First-principles data

| crystal | system | functional | remark | energy of the parent bulk crystal relative to the bulk monoclinic (P21/c) phase [meV per cation] |
|---|---|---|---|---|
| unsupported 6-cation-layer Hf0.5Zr0.5O2 (100) slab cleaved from the centrosymmetric orthorhombic Pbcn phase | Miller indices referred to a 4.9 × 5.7 × 5.2 Å cell, alternating Hf and Zr planes, 1 O replaced by NH per 30 Å² cell on each surface | LDA on r2SCAN+rVV10 geometries | not checked against measurements | 194.4 |